First-principles data

TiSn2O6 (space group P42/mnm) by r²SCAN -> electronic permittivity by r2SCAN 4.89
ordered Hg0.2Zn0.8S (space group #160) by r²SCAN -> electronic permittivity by r2SCAN 6.02